Computed values

TiN in Fm-3m, pure shear stress on the (111) plane in the [-1-12] direction
functional: r2SCAN
remark: past the first instability in r2SCAN
distance between the Ti-N neighbours that the load stretches most (at 17.5% shear strain): 2.299 Å
distance between the Ti-N neighbours that the load stretches most (at 21% shear strain): 2.345 Å
distance between the Ti-N neighbours that the load stretches most (at 24.5% shear strain): 2.393 Å
distance between the Ti-N neighbours that the load stretches most (at 28% shear strain): 2.445 Å